Calculated properties

Mg4IrAuIn2 (P-6m2, #187) | r2SCAN | density of states within about 0.2 eV of the Fermi level 0.344 states/eV per atom
CdScPdNi (P4_2/mmc, #131) | PET-OMat-S (machine-learned potential) | energy relative to the F-43m order 59.88 meV/atom